Simulation summary

| formula | symmetry | system | method | remark | result |
|---|---|---|---|---|---|
| cubic Sc2O3 | - | N_O-H_i associate, charge 0, atom: N with 1 H at 1.03 Å, 4 Sc at 2.14 to 2.21 Å and 1 O at 2.76 Å, part of the defect | r2SCAN ΔSCF | such values missed their lab check | core-level N 1s binding-energy shift (relative to N on O's site at charge -1) 1.78 eV; initial-state part of the N 1s shift (relative to N on O's site at charge -1) 1.25 eV; final-state (screening) part of the N 1s shift (relative to N on O's site at charge -1) 0.53 eV |
| α-quartz SiO2(0001) with 9.7 geminal silanols per nm², after adding 5.6 HCl per nm² | - | one impact of a neutral 25 eV Ar atom, incident along the normal, on a line that passes 1.41 Å from Cl 2.6 Å above the top and 1.92 Å from H 2.7 Å above the top, slab at 0 K, depths below the host's highest atom, negative above it | r2SCAN molecular dynamics | the total energy wasn't well conserved; one trajectory, not a mean | gain in potential energy (at 1.2 fs) 0.00 eV; gain in potential energy (at 7.1 fs) 0.11 eV; gain in potential energy (at 13 fs) 0.88 eV; gain in potential energy (at 19 fs) 3.72 eV; gain in potential energy (at 24.1 fs) 5.79 eV; gain in potential energy (at 26.7 fs) 5.13 eV |
| bare (001)-oriented monoclinic ZrO2 surface | - | ordered monolayer of the amine C10H6F17N (R-NH2 → RNH2*, R = 1H,1H,2H,2H-perfluorodecyl) | r2SCAN+rVV10 on rev-vdW-DF2 geometries | this kind of calculation missed its lab check; at one density or more, includes a rearrangement of the surface | packing density with the lowest energy per molecule (out of 1.86, 2.48 and 3.73) 2.48 molecules/nm² |
| anatase TiO2 (I41/amd) with Si on 6.25% of the Ti sites (1.8×10²¹ cm⁻³) | - | periodic array of neutral dopants, at the undoped r2SCAN lattice, site symmetry -42m | DFT (r2SCAN) | not checked against measurements | mean nearest-neighbor distance of Si 1.818 Å; shortest nearest-neighbor distance of Si 1.777 Å; longest nearest-neighbor distance of Si 1.839 Å; displacement of Si from the lattice site 0.00 Å; mean nearest-neighbor distance of the replaced atom in the undoped host 1.951 Å |
| ferroelectric orthorhombic (Pca2_1) Hf0.5Zr0.5O2(111) sandwiched between short-circuited Rh(111) electrodes | - | single-domain ordered-alloy film of 10 cation layers, abrupt interfaces, fcc-Rh coherently strained to the film, cubic fluorite as the polarization reference | r2SCAN+rVV10 | not checked against measurements | lower principal strain of the electrode to fit the film (positive if tensile) 0.5 %; higher principal strain of the electrode to fit the film (positive if tensile) 3.2 % |
| sapphire (Al2O3) | - | Hf_Al-Zn_Al associate, charge +1, spin 1/2, about C1 symmetry, nucleus: Al with 6 O at 1.83 to 1.99 Å, 1.95 Å from the atom with the most spin | PBEsol on HSE06 geometries | HSE06, which gave the structure, may spread the hole too far | quadrupole coupling eQVzz/h of ²⁷Al 2.94 MHz; net spin on the atom (in its Voronoi cell) -0.001 electrons |
| A-La2O3 | - | C_O, spin-polarized, total moment 0 μB at charge state +4 and 1 μB at charge state +3, not the lowest-energy structure but a metastable one at charge state +3 | HISS | it has rearranged away from the named sites; one charge is never the lowest (negative U); such values missed their lab check | vertical emission energy if radiative (electron capture at charge +4) 0.72 eV; vertical photoionization energy (electron release from charge +3) 3.70 eV |
| CHCNH2 adsorbed on Al/Cu-terminated θ-CuAl2(101) | - | - | rev-vdW-DF2 | this method missed its lab check on binding energies | harmonic free energy of adsorption at 10 Pa (200 °C) -1.13 eV; harmonic free energy of adsorption at 10 Pa (300 °C) -0.85 eV; harmonic free energy of adsorption at 10 Pa (400 °C) -0.57 eV |
| SiC | P63mc | P on the C sublattice at the Si-terminated core of the Frank partial dislocation of vacancy character, 4H polytype, b = 1/4[0001], line direction ⟨11-20⟩, fault plane (0001), lowest-energy core found, one defect every 12.3 Å along the line | HSE06 on r2SCAN geometries | the same calculation in r2SCAN missed its lab check in Si | binding energy to the dislocation (positive if they attract, Fermi level 0.59 eV above the valence band) 2.17 eV; binding energy to the dislocation (positive if they attract, Fermi level 2.27 eV above the valence band) 2.17 eV |
| NH2/NH-terminated β-Si3N4(0001) (6.0 NH2 nm⁻², 6.0 NH nm⁻²) | - | reaction N-H* + Cu(hfac)2 → N-Cu(hfac)* + Hhfac (first ligand exchange), in-plane supercell area 1.50 nm² | r2SCAN+rVV10 | this method missed its lab check on barriers; the path ends above the lowest product, and the step's own rise may be far lower | overall barrier (largest rise from any state to a later one, desorption included) 1.96 eV |
| outward diffusive transport of fluorine at the stepped (211)-oriented Ir surface | - | 4 F adatoms per cell (5.5 nm⁻²), the most weakly bound one resurfacing from its preferred site at most 2.15 Å deep to its preferred surface site while the rest remain adsorbed | r2SCAN+rVV10 + harmonic transition-state theory on rescaled rev-vdW-DF2 geometries and vibrations | not checked against measurements; a host atom moved far off its site; metastable, as a structure with a displaced host atom lies lower; the saddle leads to a state with a displaced host atom | log10 of the rate constant in s⁻¹ (200 °C) 12.1; log10 of the rate constant in s⁻¹ (300 °C) 12.3; log10 of the rate constant in s⁻¹ (400 °C) 12.3 |
| Ni | Fm-3m | self-supporting film (orientation (100), thickness 1.21 nm), 7-atomic-layer-thick film | r2SCAN on rescaled PBEsol geometries | - | density of states at the Fermi level 1.30 states/(eV atom) |
| HF attack on a Si(OH)3-OSi(OH)3 cluster representing SiO2 with Si–O bond rupture in aqueous medium | - | no extra explicit H2O, [etchant] = 1 M, associative mechanism | PBE0-D3(BJ)/SMD//B3LYP-D4 | this method missed its lab check | Gibbs energy of the reactant complex relative to the separated reactants (25 °C) -0.4 kJ/mol; Gibbs energy of the first transition state relative to the separated reactants (Si-F forms and H transfer, 25 °C) 93.4 kJ/mol; Gibbs energy of the intermediate relative to the separated reactants (adduct, 25 °C) 7.2 kJ/mol; Gibbs energy of the second transition state relative to the separated reactants (Si-O breaks and H transfer, 25 °C) 93.1 kJ/mol; Gibbs energy of the product complex relative to the separated reactants (25 °C) -9.3 kJ/mol |
| wurtzite-structured ZnO(10-10) with no adsorbates | - | reaction MeOH → OMe* + H* (dissociative adsorption), in-plane supercell area 1.34 nm² | transition-state theory on rev-vdW-DF2//r2SCAN+rVV10 | r2SCAN+rVV10 missed its lab check on barriers | log10 of the rate constant of crossing the barrier in s⁻¹ (from the adsorbed state, 100 °C) 6.3; log10 of the rate constant of crossing the barrier in s⁻¹ (from the adsorbed state, 200 °C) 7.8; log10 of the rate constant of crossing the barrier in s⁻¹ (from the adsorbed state, 300 °C) 8.8; log10 of the rate constant of crossing the barrier in s⁻¹ (from the adsorbed state, 400 °C) 9.5 |
| amorphous phase of In-Ga-Zn-O with 2:1:3 cation stoichiometry | - | Zn atom (bonded to 4 O; 3.56 Å from the defect) at an O vacancy holding two H (charge 0; as two H on metals; the missing O was bonded to 1 Ga and 3 Zn; nearest metals Zn at 1.9 Å, Zn at 2.0 Å, Zn at 2.5 Å, Ga at 3.2 Å and Zn at 3.3 Å) | HSE06 on r2SCAN geometries | such values missed their lab check; a learned potential made the glass | quadrupole coupling C_Q of ⁶⁷Zn 19.2 MHz |
| InGaZnO4 in the amorphous state | - | O atom (bonded to 1 In, 1 Ga and 2 Zn; 2.76 Å from the defect) at an O vacancy with one H 2.3 Å away (charge -1; as H on metal; the missing O was bonded to 3 In and 1 Ga; the metals nearest to the vacant site are In at 1.9 Å, In at 1.9 Å, Ga at 2.1 Å, In at 2.6 Å and Ga at 3.6 Å) | LAK on r2SCAN geometries | such values missed their lab check; a learned potential made the glass; it may ionize in a larger cell; metals trap two of the electrons, and in HSE06 such forms are almost never as stable as charge +1 | quadrupole coupling C_Q of ¹⁷O 1.43 MHz |